First-principles data

copper nickel chromium oxide CuNi2CrO6 (R-3m) by r2SCAN+U => atomic volume 10 A^3/atom
barium molybdenum oxide Ba2MoO4 (Pnma) by DFT (r2SCAN) => atomic volume 18 A^3/atom
lanthanum silver magnesium selenide LaAgMgSe3 (P-1) by r2SCAN+rVV10 => atomic volume 23 A^3/atom
InZr2TiN5 (Cmc21) by DFT (r2SCAN) => atomic volume 12 A^3/atom
BiFeO4 (I41md) by r2SCAN+U => atomic volume 12 A^3/atom
nickel iridium oxide Ni2IrO5 (P-1) by r2SCAN+U => atomic volume 10 A^3/atom
yttrium nickel gallium sulfide YNiGaS4 (Pnma) by r2SCAN+rVV10 => atomic volume 21 A^3/atom
Zn5N3 (P63/mmc) by DFT (r2SCAN) => atomic volume 13 A^3/atom